## zinc-blende GaAs
B3LYP results
calculated E_gap: 1.46 eV
experimental value: band gap = 1.42 eV (cubic, direct)

## Cr2Cu2C (space group No. 123)
LDA results
remark: not the ground state; doubtful
near-Fermi-level density of states (DOS, window half-width ≈ 0.2 eV): 0.587 states/eV per atom
degree of spin polarisation around EF: -20.95 %
maximum local spin moment: 3.118 Bohr magnetons